MS-B86bl gives Pt3Pd3Ag3CdIn2 (space group Cmm2) a calculated band gap Eg of 0.00 eV.
DFT-PBEsol predicts that ZnSc2SeS3 (space group Cm) has a directionally averaged hole effective mass (harmonic mean) of 2.081 m₀, a polycrystalline shear modulus in the Voigt-Reuss-Hill approximation of 8.63 GPa, a VRH-averaged elastic modulus E of 23.50 GPa, an isotropic Poisson ratio (VRH) of 0.362 and a polycrystalline longitudinal sound velocity of 3.562 km s⁻¹.